Calculated properties

- Ca$_2$KNi$_2$P$_6$Ru$_4$ in I4/mmm: r²SCAN magnetic moment per atom 0.00 μB/atom
- BiPt$_2$Sb in Pmma: r2SCAN+rVV10 magnetic moment per atom 0.00 μB/atom
- HgTe in Pmma: r2SCAN+rVV10 magnetic moment per atom 0.00 μB/atom
- S$_4$Se$_3$Ta$_{17}$ in P4mm: r2SCAN+rVV10 magnetic moment per atom 0.00 μB/atom